DFT results

Bi<sub>3</sub>Os<sub>2</sub>ReO<sub>11</sub> [Pnnn] by DFT-r2SCAN => magnetic moment 0.0 μB per atom